an orthorhombic CaGeO3 perovskite(100) slab (8.0 Å thick layer) was studied in r²SCAN+rVV10, where its electron affinity (EA) equals 4.1 eV.
a NiCoB(010) slab in Fdd2 (6.9 Å thick layer) was studied in DFT (LDA) (remark: doubtful: it includes the strain energy of another functional's geometry), where its γ_surf equals 2.8 J m⁻².
Aluminum on the silicon site in Pd2Si in P4/nmm (1 out of 8) was studied in SOGGA, where its ΔE_sub equals -0.1 eV.
a NiTaSi(10-11) slab in R-3m (13.2 Å thick layer) was studied in DFT-PBEsol, where its electron work function equals 4.8 eV.
Within r²SCAN+D4, a neutral O vacancy (site 3 of 4) in CdZn6O7 in C2 (28-atom cell, from the pure elements) is found to have a formation energy of 4.2 eV.
Within r²SCAN+D3(BJ)+SOC, a PdPtZrMg(110) slab in F-43m (13.7 Å thick layer) is found to have an electron work function of 4.0 eV.
A neutral silver-on-rubidium antisite in AgScRb2F6 in Fm-3m (calculated in a cell of 30 atoms) was studied in mBJ (remark: doubtful: the cell's symmetry or starting geometry may have kept it from a lower structure), where its computed largest energy gap near the Fermi level equals 4.534 eV and its computed HOMO-LUMO gap equals 4.534 eV.
Zn2PtTi5 in I4/mmm was studied in DFT-HSE06, where its D(E) averaged from about 0.2 eV below to about 0.2 eV above E_F equals 0.867 states/eV per atom.
Within r²SCAN+SOC, the (010) surface of LaScC in Pmmn (4.6 Å film) is found to have a D(E) averaged from about 0.2 eV below to about 0.2 eV above E_F of 1.025 states/eV per atom.
Within SG4, neutral helium in an interstitial position in CuRh2Si in P4/mmm (32-atom supercell, elemental reference states) (remark: doubtful: it includes the strain energy of another functional's geometry) is found to have a formation energy of 4.1 eV.
Within DFT-HSE06, a (10-10)-oriented film of Cu6La2Sr (film thickness ca. 13 Å, Miller–Bravais indices {11-20} in the hexagonal parent, Li substitution at the outermost Cu positions) (remark: doubtful) is found to have an electron work function of 3.3 eV.
a Pt2Ti(010) slab in Immm (5.7 Å thick layer) was studied in r²SCAN+SOC, where its D(E) averaged from about 0.2 eV below to about 0.2 eV above E_F equals 0.946 states/eV per atom.
Within DFT-PBEsol, arsenic on the bismuth site in BiSc4S2 in P21/m (1 out of 4) is found to have a ΔE_sub of -1.1 eV.
Within DFT-HSE06, a neutral Cu interstitial in TaMo3S3Se5 in P3m1 (36-atom cell) is found to have a D(E) averaged from about 0.4 eV below to about 0.4 eV above E_F of 0.143 states/eV per atom.
Within DFT-HSE06, a LuLiTe2(11-20) slab in R-3m (6.3 Å thick layer) is found to have a computed lowest direct bandgap of 1.502 eV.
Ti3ZrN2 in Amm2 was studied in MACE-MPA-0 (machine-learned potential), where its bulk modulus K equals 189 GPa.